DFT results

[rev-vdW-DF2] single Zr dopant replacing a host atom 5.4 Å under the Cu(100) surface: height of Zr above the clean surface's top atoms = -5.26 Å, displacement of Zr from the lattice site = 0.10 Å, distance from Zr to the nearest Cu = 2.61 Å, Bader charge of Zr = 1.34 e, largest displacement of a host atom = 0.23 Å